Simulation summary

We ran transition-state theory on optB88-vdW//r²SCAN+rVV10 on bis(ethylcyclopentadienyl)ruthenium adsorbed on a full inhibitor layer of butanoic acid (bound by nPrCOOH → C4H7O2* + ½ H2; 6.1 per nm²), less one molecule per cell, on clean (111) surface of copper (A = 1.48 nm² per cell) (remark: not checked against measurements; the inhibitors move aside, over an unknown barrier; with estimated vibrations) and found that its log10 k_des (k_des in s⁻¹) for desorption of the intact molecule at 150 °C is 10.6, its log10 k_des (k_des in s⁻¹) for desorption of the intact molecule at 250 °C is 12.1 and its log10 k_des (k_des in s⁻¹) for desorption of the intact molecule at 350 °C is 13.1.

When H2 adsorbed on AlN(0001), with NH2 on three in four of the top Al atoms and NH3 on the rest, carrying the product of N-H* + Ru(acac)2(CO)2 → N-Ru(acac)(CO)2* + Hacac (A = 1.00 nm² per cell) is calculated with transition-state theory on optB88-vdW//r²SCAN+rVV10 (remark: not checked against measurements; the polar slab has an unscreened field; the precursor's own reaction is doubtful), the log10 k_des (k_des in s⁻¹) for desorption of the intact molecule at 150 °C is 12.9, the log10 k_des (k_des in s⁻¹) for desorption of the intact molecule at 250 °C is 12.9, the log10 k_des (k_des in s⁻¹) for desorption of the intact molecule at 350 °C is 12.9 and the log10 k_des (k_des in s⁻¹) for desorption of the intact molecule at 450 °C is 12.9.